compound; space group; case; theory; remark; result
monoclinic Ba5SrO6; C2/m, monoclinic; -; AM05; -; "calculated largest spacing between adjacent energy levels near the Fermi level 2.108 eV; calculated HOMO-LUMO gap 2.108 eV"
orthorhombic GaAl2F9; Cmmm, orthorhombic; sulfur-on-fluorine substitution (site 4 of 4), 1 in every 18 substituted; rSCAN; -; "calculated largest spacing between adjacent energy levels near the Fermi level 2.248 eV; calculated HOMO-LUMO gap 1.248 eV"
D03 triiron silicide; -; arsenic-on-silicon substitution, 1 in every 8 substituted; DFT (LDA); doubtful: the average over energy may be far from the value at the Fermi level itself, and can even change the other way; spin polarization around the Fermi energy 21.96 %
GaAlAsSb; R3m; Pb substituting for Al, 1 in 7; DFT-PBEsol; -; "unit-cell parameter a 4.220 angstrom; unit-cell parameter c 20.56 angstrom; mean distance between the dopant and its 4 nearest neighbours 2.845 angstrom; lattice volume change on a per-atom basis 2.790 %"